{"compound": "Sn5As4P", "space_group": "I4/mmm", "system": "(001) surface, 14.2 Å film", "method": "DFT-r2SCAN", "remark": "doubtful", "density of states within about 0.2 eV of the Fermi level [states/eV per atom]": 0.361}